La3CuN (P4/mmm) by DFT-PBEsol → Drude plasma energy (mean over directions) 4.600 eV, Drude plasma energy (in the basal plane) 4.961 eV, Drude plasma energy (along c) 3.774 eV, resistivity times mean free path, ρλ (mean over directions) 11.56 10⁻¹⁶ Ω m², resistivity times mean free path, ρλ (in the basal plane) 10.08 10⁻¹⁶ Ω m², resistivity times mean free path, ρλ (along c) 16.36 10⁻¹⁶ Ω m²
CaRh<sub>3</sub>GaGe (P-6m2, no. 187) by DFT (r2SCAN) → Drude plasma energy (mean over directions) 5.634 eV, Drude plasma energy (in the basal plane) 3.051 eV, Drude plasma energy (along c) 8.753 eV, resistivity times mean free path, ρλ (mean over directions) 11.75 10⁻¹⁶ Ω m², resistivity times mean free path, ρλ (in the basal plane) 30.56 10⁻¹⁶ Ω m², resistivity times mean free path, ρλ (along c) 5.266 10⁻¹⁶ Ω m²
Hf<sub>2</sub>NbC<sub>2</sub> (R-3m, no. 166) by DFT-PBEsol → Drude plasma energy (mean over directions) 3.781 eV, Drude plasma energy (in the basal plane) 3.786 eV, Drude plasma energy (along c) 3.772 eV, resistivity times mean free path, ρλ (mean over directions) 12.70 10⁻¹⁶ Ω m², resistivity times mean free path, ρλ (in the basal plane) 12.00 10⁻¹⁶ Ω m², resistivity times mean free path, ρλ (along c) 14.40 10⁻¹⁶ Ω m²
SrNi<sub>2</sub>Cu<sub>3</sub> (P6/mmm, no. 191) by DFT (r2SCAN) → Drude plasma energy (mean over directions) 4.353 eV, Drude plasma energy (in the basal plane) 4.345 eV, Drude plasma energy (along c) 4.370 eV, resistivity times mean free path, ρλ (mean over directions) 13.55 10⁻¹⁶ Ω m², resistivity times mean free path, ρλ (in the basal plane) 13.25 10⁻¹⁶ Ω m², resistivity times mean free path, ρλ (along c) 14.19 10⁻¹⁶ Ω m²
ScZrRuRh (P4mm, no. 99) by r²SCAN+rVV10 → Drude plasma energy (mean over directions) 3.607 eV, Drude plasma energy (in the basal plane) 3.875 eV, resistivity times mean free path, ρλ (mean over directions) 20.94 10⁻¹⁶ Ω m², resistivity times mean free path, ρλ (in the basal plane) 17.45 10⁻¹⁶ Ω m², resistivity times mean free path, ρλ (along c) 34.93 10⁻¹⁶ Ω m²
Ba<sub>2</sub>CuAl<sub>2</sub> (R-3m, no. 166) by DFT-PBEsol → Drude plasma energy (mean over directions) 3.304 eV, Drude plasma energy (in the basal plane) 3.724 eV, Drude plasma energy (along c) 2.239 eV, resistivity times mean free path, ρλ (mean over directions) 18.68 10⁻¹⁶ Ω m², resistivity times mean free path, ρλ (in the basal plane) 15.39 10⁻¹⁶ Ω m², resistivity times mean free path, ρλ (along c) 32.67 10⁻¹⁶ Ω m²
CuSn<sub>2</sub> (Fm-3m, no. 225) by r²SCAN+rVV10 → Drude plasma energy (mean over directions) 8.851 eV, Drude plasma energy (in the basal plane) 9.134 eV, Drude plasma energy (along c) 8.255 eV, resistivity times mean free path, ρλ (mean over directions) 8.519 10⁻¹⁶ Ω m², resistivity times mean free path, ρλ (in the basal plane) 8.032 10⁻¹⁶ Ω m², resistivity times mean free path, ρλ (along c) 9.692 10⁻¹⁶ Ω m²
Al<sub>3</sub>Si (Pm-3m, no. 221), in the Al<sub>3</sub>Ge lattice by DFT (r2SCAN) → Drude plasma energy (mean over directions) 11.99 eV, resistivity times mean free path, ρλ (mean over directions) 5.244 10⁻¹⁶ Ω m²